crystal & case & method & remark & non-dissociative adsorption energy (negative if bound) [eV] \\
\hline
W(110) (clean surface) & diethyl sulfide adsorbed, A = 1.13 nm² per cell & RPBE//r2SCAN+rVV10 & not checked against measurements & -1.01 \\